Within ωB97M-V/SMD//B3LYP-D4, the HF pathway for Si–O cleavage of the SiO_xN_y model cluster Si(NH$_2$)$_3$-OSiH$_3$ in water (associative pathway, 3 additional explicit waters, etchant concentration 1 mol/L) (remark: this method missed its lab check; the change with temperature is unreliable; probably overstates the barrier, as another protonated group would leave first) is found to have a ΔG‡ at 80 °C (maximum rise in G from the reactants or any prior on- or off-path minimum) of 75.1 kJ/mol and a lg(k/s⁻¹) per bond from Eyring theory at 80 °C and c(etchant) = 1 mol/L of 1.8.